1. Sn2BiTaO6 (space group R-3): DFT (LDA) average electron effective mass 1.09 m0
2. Sn3GeSi2N8 (space group Pm), -1.2% biaxial strain in the (001) plane: DFT-PBEsol average electron effective mass 0.25 m0
3. WSSe, 2D sheet: HSE06@PBE (remark: doubtful) valence band maximum below the vacuum level 5.98 eV
4. ordered Ga0.75Al0.25As (space group R3m), +1% uniaxial strain along [1-100]: PET-MAD-S 1.6 (machine-learned potential) average volume per atom 23.0 Å³ per atom
5. C, 2D sheet, +2% uniaxial strain in its plane, at right angles to a shortest lattice vector: DFT-PBEsol (remark: doubtful: the k-mesh, or the interpolation on it, may be too coarse) energy difference ΔE with respect to the unstrained lattice 9.875 meV/atom, 2D uniaxial stress σ (positive in tension) 6.352 N/m
6. HfAg3C (space group Pm-3m): DFT-r2SCAN average DOS within approximately ±0.2 eV of the Fermi level 0.858 states/eV per atom, GH 9.14 GPa, VRH-averaged elastic modulus E 26.82 GPa, C11 138.3 GPa, C12 135.3 GPa, C44 23.58 GPa
7. W2MoReSe8 (space group P3m1), at 8 GPa: PBE+D3(BJ) lattice parameter a 3.186 Å, c-axis lattice parameter 24.14 Å, density ρ 10.03 g cm⁻³, mean distance to the closest neighbouring atom 2.503 Å, shortest center-to-vertex distance in the Se coordination polyhedron 2.495 Å, maximum distance from Se to its first-shell neighbors 2.509 Å
8. LaLuO3 (space group P3m1): DFT-PBEsol lattice parameter a 3.729 Å, c-axis lattice parameter 5.855 Å, density ρ 8.522 g cm⁻³, mean distance to the closest neighbouring atom 2.255 Å